Computed values

Calculations on Al on Ti's site in TiSi2O6 [C2/c] with r²SCAN with HSE06 band edges yield an E(+1/0) - E_VBM of 0.45 eV, an E_CBM - E(+1/0) of 4.77 eV, an E(0/-1) - E_VBM of 1.42 eV and an E_CBM - E(0/-1) of 3.80 eV.